Calculated properties

A Ga atom occupying a Sc lattice site (next to 3 Se and 3 Te) in Sc3 Se2 Te2 (space group P-1, no. 2) (1 in 12) was studied in DFT-r2SCAN, where its lattice constant a equals 3.958 Å, its b equals 6.821 Å, its c equals 7.107 Å, its ⟨dNN⟩ (dopant site, 6-fold coordination) equals 2.900 Å and its volumetric strain based on volume per atom equals 1.709 %. Al2 Cu2 Se3 Te1 (space group C2, no. 5) was studied in DFT-r2SCAN, where its lattice constant a equals 12.58 Å, its b equals 5.708 Å and its c equals 5.714 Å. Ge1 Mo3 Nb3 Pb1 (space group R3, no. 146) was studied in DFT-r2SCAN, where its lattice constant a equals 7.268 Å, its c equals 8.922 Å, its density equals 10.33 g/cc, its average distance from each atom to its closest neighbor equals 2.590 Å and its average distance d_avg from Ge to the 12 nearest atoms equals 2.859 Å. Within DFT-HSE06, Cu substituting for Bi (7-fold site) in BiNbO4 (space group P-1) (1 in 4) is found to have a lattice constant a of 5.478 Å, a b of 7.613 Å, a c of 8.062 Å, a ⟨dNN⟩ (dopant site, 7-fold coordination) of 2.316 Å and a volumetric strain based on volume per atom of -0.533 %. Within DFT-r2SCAN, Al1 In3 N8 Sc4 (space group Pm, no. 6) is found to have a lattice constant a of 5.525 Å, a b of 3.194 Å and a c of 10.57 Å. A Pb atom occupying a Pt lattice site in Pt2 Si3 (space group P63/mmc, no. 194) (6.25% Pb) was studied in DFT-r2SCAN, where its lattice constant a equals 3.963 Å, its c equals 12.04 Å, its ⟨dNN⟩ (dopant site, 8-fold coordination) equals 2.828 Å and its volumetric strain based on volume per atom equals 3.031 %. Within DFT-r2SCAN, a W atom occupying a Nb lattice site in Nb1 O8 Ti1 V2 (space group Cmm2, no. 35) (1 in 4) is found to have a lattice constant a of 6.486 Å, a b of 6.552 Å, a c of 5.936 Å, a ⟨dNN⟩ (dopant site, 6-fold coordination) of 1.923 Å and a volumetric strain based on volume per atom of 0.124 %. Ga4 Sc1 Zr1 (space group Imm2, no. 44) was studied in DFT-r2SCAN, where its lattice constant a equals 4.016 Å, its b equals 6.616 Å, its c equals 7.914 Å, its density equals 6.555 g/cc, its average distance from each atom to its closest neighbor equals 2.634 Å and its minimum nearest-neighbour distance equals 2.499 Å. Within DFT-PBEsol, Au substituting for Ti in TiS2 (space group I41/amd) (1 in 8) is found to have a lattice constant a of 6.836 Å, a c of 9.686 Å, a ⟨dNN⟩ (dopant site, 6-fold coordination) of 2.455 Å and a volumetric strain based on volume per atom of 1.962 %. Co1 Fe3 Mn3 (space group R3m, no. 160) was studied in DFT-PBEsol (remark: not the ground state), where its lattice constant a equals 2.426 Å, its c equals 41.74 Å, its density equals 9.163 g/cc, its average distance from each atom to its closest neighbor equals 2.419 Å and its minimum nearest-neighbour distance equals 2.403 Å. Mo2 Nb2 Si10 Ta1 (space group Fmmm, no. 69) was studied in DFT-r2SCAN, where its lattice constant a equals 4.597 Å, its b equals 8.023 Å and its c equals 22.93 Å. Within DFT-PBEsol, O4 Ti1 Zr1 (space group P-421m, no. 113) is found to have a lattice constant a of 4.722 Å, a c of 6.194 Å, a density of 4.885 g/cc, an average distance from each atom to its closest neighbor of 1.970 Å and a minimum nearest-neighbour distance of 1.938 Å. As measured, O4 Ti1 Zr1 (orthorhombic, Pbcn) has a density of 5.15 g/cm³ (theoretical density from unit cell). Within DFT-r2SCAN, Bi1 K1 Sr1 (space group P63/mmc, no. 194) is found to have a lattice constant a of 5.928 Å, a c of 7.325 Å, a density of 5.001 g/cc, an average distance from each atom to its closest neighbor of 3.503 Å and a minimum nearest-neighbour distance of 3.423 Å. A N atom occupying an O lattice site (4-fold site) in Ag1 Bi2 O6 Pt1 (space group R3, no. 146) (1 in 18) was studied in DFT-PBEsol, where its lattice constant a equals 5.713 Å, its c equals 15.32 Å, its ⟨dNN⟩ (dopant site, 4-fold coordination) equals 2.173 Å and its volumetric strain based on volume per atom equals -0.004 %. Within r2SCAN+rVV10, I substituting for S (next to 2 Pd and 1 S) in PtPdS4 (space group P21/c) (12.5% I) is found to have a lattice constant a of 8.266 Å, a b of 5.449 Å, a c of 5.590 Å, a ⟨dNN⟩ (dopant site, 3-fold coordination) of 2.837 Å and a volumetric strain based on volume per atom of 6.329 %. At1 O6 Rh1 Sr1 (space group P312, no. 149) was studied in DFT-r2SCAN, where its lattice constant a equals 5.354 Å and its c equals 5.380 Å. Within DFT-r2SCAN, a Ga atom occupying a Zn lattice site in perovskite ZnGeO3 (space group Pnma, no. 62) (1 in 8) is found to have a lattice constant a of 5.088 Å, a b of 7.387 Å, a c of 5.012 Å, a ⟨dNN⟩ (dopant site, 4-fold coordination) of 1.969 Å and a volumetric strain based on volume per atom of 1.693 %. Within DFT-r2SCAN, a Pb atom occupying an In lattice site (site 2 of 6) in Al2 In6 P7 Sb1 (space group R3m, no. 160) (1 in 18) is found to have a lattice constant a of 4.154 Å, a c of 82.49 Å, a ⟨dNN⟩ (dopant site, 4-fold coordination) of 2.721 Å and a volumetric strain based on volume per atom of 0.915 %. Within DFT-r2SCAN, Si2 Ta1 (space group P3212, no. 153) is found to have a lattice constant a of 4.783 Å and a c of 6.556 Å. P substituting for C in Sc2C (space group P-3m1) (1 in 9) was studied in DFT-r2SCAN, where its lattice constant a equals 3.367 Å, its c equals 5.683 Å, its ⟨dNN⟩ (dopant site, 6-fold coordination) equals 2.499 Å and its volumetric strain based on volume per atom equals 3.038 %. Within DFT-HSE06, Al1 Ba1 H1 Sn1 (space group P3m1, no. 156) is found to have a lattice constant a of 4.591 Å, a c of 5.337 Å, a density of 4.842 g/cc, an average distance from each atom to its closest neighbor of 2.219 Å and a minimum nearest-neighbour distance of 1.724 Å. MgS (space group Cm) was studied in DFT-HSE06, where its lattice constant a equals 6.958 Å, its b equals 4.017 Å, its c equals 9.994 Å, its density equals 2.067 g/cc, its average distance from each atom to its closest neighbor equals 2.449 Å and its average distance d_avg from S to the 4 nearest atoms equals 2.450 Å. Measurements on MgS (Fm-3m) find a density of 2.68 g/cm³ (pycnometry). Within rev-vdW-DF2, Be1 Se8 (space group P1, no. 1) (middle pair) is found to have a lattice constant a of 6.860 Å, a b of 7.259 Å, a c of 9.818 Å and a d_min(Be–Be) of 3.376 Å. Cd substituting for Cu in Cu2ZnSiS4 (space group Pmn21) (1 in 8) was studied in DFT-r2SCAN, where its lattice constant a equals 7.536 Å, its b equals 6.406 Å, its c equals 6.126 Å, its ⟨dNN⟩ (dopant site, 4-fold coordination) equals 2.508 Å and its volumetric strain based on volume per atom equals 3.186 %. Within DFT-r2SCAN, O6 Sr2 Ti1 Zr1 (space group C2/m, no. 12) is found to have a lattice constant a of 9.801 Å, a b of 5.670 Å and a c of 5.700 Å. Lu substituting for Cd in rock-salt CdS (space group Fm-3m) (6.25% Lu) was studied in DFT-r2SCAN, where its lattice constant a equals 5.470 Å, its ⟨dNN⟩ (dopant site, 6-fold coordination) equals 2.700 Å and its volumetric strain based on volume per atom equals 0.916 %. Within DFT-r2SCAN, an Ag atom occupying a Cu lattice site in 2H-YCuO2 (space group P63/mmc, no. 194) (1 in 8) is found to have a lattice constant a of 3.527 Å, a c of 11.49 Å, a ⟨dNN⟩ (dopant site, 2-fold coordination) of 2.016 Å and a volumetric strain based on volume per atom of 0.808 %. Within DFT-r2SCAN, Co1 Ni1 (space group Pmmn, no. 59) is found to have a lattice constant a of 4.010 Å, a b of 7.487 Å and a c of 4.233 Å. A Mn atom occupying a Ti lattice site (3-fold site) in Ti4AlN3 MAX phase (12.5% Mn) was studied in DFT-PBEsol, where its lattice constant a equals 2.957 Å, its c equals 22.85 Å, its ⟨dNN⟩ (dopant site, 3-fold coordination) equals 1.874 Å and its volumetric strain based on volume per atom equals -2.298 %. A Sb atom occupying a Te lattice site (site 1 of 4) in Mo2 Te8 Ti1 W1 (space group P-6m2, no. 187) (1 in 24) was studied in r2SCAN+rVV10, where its lattice constant a equals 3.598 Å, its c equals 27.78 Å, its ⟨dNN⟩ (dopant site, 3-fold coordination) equals 2.746 Å and its volumetric strain based on volume per atom equals -0.995 %. Within DFT-r2SCAN, a Cd atom occupying an Ag lattice site in Ag1 Ga1 Mg2 Se4 (space group I-42m, no. 121) (1 in 8) is found to have a lattice constant a of 6.018 Å, a c of 11.39 Å, a ⟨dNN⟩ (dopant site, 4-fold coordination) of 2.686 Å and a volumetric strain based on volume per atom of 0.770 %. Sb substituting for Te (site 1 of 2) in Zn8S3Se3Te2 (space group P3m1) (1 in 6) was studied in DFT-r2SCAN, where its lattice constant a equals 3.997 Å, its c equals 26.44 Å, its ⟨dNN⟩ (dopant site, 4-fold coordination) equals 2.550 Å and its volumetric strain based on volume per atom equals -0.257 %.